First-principles data

With DFT (PBEsol), we obtain for CdGaSbSe [R3m] (with the lattice vectors of CdGaAsSe) (remark: without LO-TO splitting) a highest zone-center phonon frequency of 261 cm-1. With HSE06 hybrid DFT, we obtain for Mg2SeTe3Zn2 [R3m] a bulk modulus of 44 GPa. With OFR2, we obtain for face-centered cubic platinum a calculated band gap of 0.00 eV. Measurements on it find a band gap of 0 eV (a metal, no gap). Calculations on AsCd2P3Si2 [C2] with mTASK yield a mean electron effective mass of 0.35 m_e. Calculations on ZrGeSb [P4/nmm] (+2% uniaxial strain along [001]) with HISS yield a lowest optical phonon at the zone centre (negative if imaginary) of 101.0 cm⁻¹. With MACE-MPA-0 (machine-learned potential), we obtain for BCNb2 [Amm2] a lowest optical phonon at the zone centre (negative if imaginary) of 154.6 cm⁻¹. With DFT (PBEsol), we obtain for SrCa2F6 [P-31m] a bulk modulus of 55 GPa. Calculations on Hg4MgO5 [I4/m] with SevenNet-l3i5 (machine-learned potential) (remark: without LO-TO splitting) yield a highest zone-center phonon frequency of 424 cm-1. Calculations on MgSSeZn [P-4m2] with HSE06 hybrid DFT yield a calculated band gap of 3.22 eV. Calculations on CaO2 (calcium peroxide) [Pa-3] with HLE16 yield a mean electronic relative permittivity of 2.712, a long-wavelength refractive index (mean over directions) of 1.647 and a birefringence (extraordinary less ordinary index) of 0.000. As measured, CaO2 (tetragonal, I4/mmm) has a refractive index of 1.895 (at 589 nm). Calculations on Ga2MnNi3 [P-3m1] with SevenNet-0 (machine-learned potential) (remark: without LO-TO splitting) yield a highest zone-center phonon frequency of 226 cm-1. With DFT (PBEsol), we obtain for La5YAu4Ag2 [I4mm] a formation energy of -0.59 eV/atom.